DFT results

With DFT-r2SCAN, we obtain for Al₄GeC₂ (space group No. 63) a mean atomic volume of 16 A^3/atom.

Calculations on Sn₇GaNa (space group No. 215) with r2SCAN+rVV10 yield a mean atomic volume of 31 A^3/atom.

With DFT-r2SCAN, we obtain for Rh₂Si₃Bi (space group No. 1) a mean atomic volume of 18 A^3/atom.

With r2SCAN+rVV10, we obtain for LiSnBr3 (space group R3c) a mean atomic volume of 29 A^3/atom.

With DFT-r2SCAN, we obtain for Al12W5O33 (space group R-3) a mean atomic volume of 9 A^3/atom.

Calculations on CoGa2Se3 (space group P-3m1) with r2SCAN+rVV10 yield a mean atomic volume of 22 A^3/atom.

Calculations on AlInAg₂O₄ (space group No. 12) with DFT-r2SCAN yield a mean atomic volume of 13 A^3/atom.

With r2SCAN+rVV10, we obtain for Ge₄S₇F₂ (space group No. 5) a mean atomic volume of 22 A^3/atom.

With DFT-r2SCAN, we obtain for PbPtO2 (space group Imma) a mean atomic volume of 15 A^3/atom.

With DFT-r2SCAN, we obtain for ScSi₂O₆ (space group No. 140) a mean atomic volume of 10 A^3/atom.

With DFT-r2SCAN, we obtain for TcSn₂O₆ (space group No. 162) a mean atomic volume of 12 A^3/atom.

Calculations on Mo₂SrO₆ (space group No. 123) with DFT-r2SCAN yield a mean atomic volume of 13 A^3/atom.

Calculations on Bi₂VLu (space group No. 139) with r2SCAN+rVV10 yield a mean atomic volume of 26 A^3/atom.

With DFT-r2SCAN, we obtain for SnCuW₂ (space group No. 143) a mean atomic volume of 19 A^3/atom.

With DFT-r2SCAN, we obtain for Nb₄Si₃ (space group No. 220) a mean atomic volume of 16 A^3/atom.

With DFT-PBEsol, we obtain for Mo₃V₅Zr₄ (space group No. 187) a mean atomic volume of 17 A^3/atom.

Calculations on WTaO₄ (space group No. 109) with DFT-r2SCAN yield a mean atomic volume of 11 A^3/atom.

Calculations on AlRh₂Fe₂Mn₂B₂ (space group No. 65) with DFT-r2SCAN yield a mean atomic volume of 11 A^3/atom.

Calculations on HgCuO₂ (space group No. 12) with DFT-HSE06 yield a mean atomic volume of 15 A^3/atom.

Calculations on GaSb₃O₆ (space group No. 2) with r2SCAN+rVV10 yield a mean atomic volume of 17 A^3/atom.

Calculations on Ga₄PtMn (space group No. 166) with DFT-r2SCAN yield a mean atomic volume of 17 A^3/atom.

Calculations on LiBaMgSbTe (space group Pnma) with HSE06+D3 yield a mean atomic volume of 28 A^3/atom.

Calculations on MoCrO₃ (space group No. 148) with r2SCAN+U yield a mean atomic volume of 11 A^3/atom.

Calculations on RuAuF₇ (space group No. 19) with r2SCAN+rVV10 yield a mean atomic volume of 14 A^3/atom.